Calculations on GeRh₇ in Pmm2 with PBEsol yield a computed band-gap energy of 0.00 eV.